[TASK] La-on-Hf substitutional defect near the amorphous HfO2/amorphous InGaZn4O7 heterointerface, layer: amorphous HfO2, distance from interface 1: 0.8 Å, bonded atoms: 5 O (remark: one site in one model; involves a charge at which the stack's own anions bond to each other; the same calculation in HSE06 missed its lab check): thermodynamic transition level ε(+1/-1) relative to the valence band maximum of amorphous InGaZn4O7 = 0.72 eV
[r2SCAN] O-site C with added H close to the a-Al2O3/a-InGaZn4O7 interface, depth in a-InGaZn4O7 = 1.9 Å, relative to interface 1 (remark: one site in one model; a metastable level in HSE06; the glass itself may hold the carrier; the passivant doesn't stay bonded at the defect; includes a wider rearrangement of the stack; the same calculation in HSE06 missed its lab check): thermodynamic transition level ε(+4/+3) relative to the valence band maximum of amorphous InGaZn4O7 = 0.50 eV, thermodynamic transition level ε(+1/0) relative to the valence band maximum of amorphous InGaZn4O7 = 0.69 eV